DFT results

second transition state in the aqueous cleavage of the Si-B bond of SiF3-BH3⁻ (a cluster model of boron-doped silicon) by HF, 3 further explicit waters, etchant at 1 mol/L, associative path; at this point: H transfer | ωB97M-V/SMD//B3LYP-D4 | Wiberg bond order (WBO) of the silicon–boron bond to the leaving group: 0.91 | intrinsic atomic orbital (IAO) charge on the Si center: 1.77 e | IAO atomic charge on the departing B atom: -0.67 e